Calculated properties

* rock-salt SnS (space group Fm-3m): LDA longitudinal speed of sound in a polycrystal 4.581 km/s, transverse speed of sound in a polycrystal 2.626 km/s, elastic Debye temperature 304.9 K; vs measured: SnS (Pnma): longitudinal speed of sound 3715 m/s, or 3.715 km/s (ultrasonic pulse echo), transverse speed of sound 1701 m/s (ultrasonic pulse echo); SnS (phase not stated): Debye temperature 270 K (80 K)
* B2 AgMg (space group Pm-3m, no. 221): MACE-MPA-0 (machine-learned potential) longitudinal speed of sound in a polycrystal 3.871 km/s, transverse speed of sound in a polycrystal 1.986 km/s, elastic Debye temperature 250.3 K